First-principles data

| compound | symmetry | system | functional | remark | result |
|---|---|---|---|---|---|
| InSc$_3$Al$_2$N$_6$ (indium scandium aluminum nitride) | #8 | - | PET-OMat-S+D3(BJ) (machine-learned potential) | - | volume 13.0 Å³/atom |
| Pb$_2$SSe(11$\bar{2}$0) surface | #166 | 6.5 Å thin film | DFT-LDA | doubtful: it includes the strain energy of another functional's geometry | surface energy 0.71 J/m2 |
| InGaAlAs3 | P1 | neutral Al vacancy (site 2 of 2), 24-atom cell, from the pure elements | DFT-LDA | doubtful: it includes the strain energy of another functional's geometry | defect formation energy 3.65 eV |
| CdHg4Se4Te | Imm2 | - | PET-MAD-S 1.6+D3(BJ) (machine-learned potential) | - | bulk modulus 47 GPa |